AuIn in R-3m, No. 166; PBEsol; DOS near EF (about ±0.2 eV) 0.357 states/eV per atom
layered perovskite SRO214, -3% (001) biaxial strain; PBEsol; DOS near EF (about ±0.2 eV) 0.375 states/eV per atom; elastic strain energy 31.73 meV/atom; avg. in-plane stress (+ = tension) -13.72 GPa
NbW2CN2 in Cm, No. 8, -0.75% (001) biaxial strain; r2SCAN; DOS near EF (about ±0.2 eV) 0.287 states/eV per atom
Cu2H in C2/m; PBE; DOS near EF (about ±0.2 eV) 0.168 states/eV per atom; Fermi velocity averaged over the Fermi surface 9.084 10⁵ m/s